Calculated properties

rev-vdW-DF2//r2SCAN+rVV10 run on non-crystalline SiO2 with 4.1 surface OH groups per square nanometer, reaction O-H* + Mo(C6H6)2 → O-Mo(C6H6)(C6H6·H)* at a full inhibitor layer of (dimethylamino)trimethylsilane (bound by SiMe3(NMe2) + H* → SiC3H9* + C2H7N; 2.8 per nm²), less one molecule per cell,, simulation cell cross-section 1.45 nm² (remark: not checked against measurements; one patch of a glass that a learned potential made; the slab has a lower form) finished: activation energy Ea referenced to the adsorbed state = 2.21 eV